First-principles data

We ran r2SCAN+U on orthorhombic F₂O₄Ru₂V (space group Pnnm) and found that its ΔEf is -1.86 eV/atom.

When tetragonal Ge₃Nb (space group P4/mmm) is calculated with r²SCAN, the ΔEf is 0.07 eV/atom.

When Ba2NbMoO6 (space group I41/amd) is calculated with r²SCAN, the ΔEf is -2.92 eV/atom.

We ran r2SCAN+U+rVV10 on (H3O)Fe(AsF6)2F (space group Pnma) and found that its ΔEf is -2.12 eV/atom.

When CaV2S3 (space group R-3c) is calculated with r²SCAN, the ΔEf is -1.56 eV/atom.

When triclinic InMn₂Te₅Ti (space group P1) is calculated with r2SCAN+rVV10, the ΔEf is -0.60 eV/atom.

When monoclinic FeN₆Ta₃ (space group Cm) is calculated with r²SCAN, the ΔEf is -0.98 eV/atom.

We ran r2SCAN+rVV10 on monoclinic Gd₂O₅Sn (space group Cm) and found that its ΔEf is -3.07 eV/atom.